At the HSE06 on r2SCAN geometries level, a Ga atom (bonded to 4 O; 3.23 Å from the defect) at interstitial H (charge -1; as a hydroxyl; nearest metals In at 2.5 Å, Ga at 2.5 Å, Ga at 2.6 Å, Zn at 2.6 Å and In at 3.1 Å) in reduced-density amorphous InGaZnO₄ (ρ = 5.53 g cm⁻³) (remark: such values missed their lab check; a learned potential made the glass; metals trap two of the electrons, and in HSE06 such forms are almost never as stable as charge +1; includes a lasting rearrangement of the glass) shows a quadrupole coupling C_Q of ⁷¹Ga of 10.6 MHz.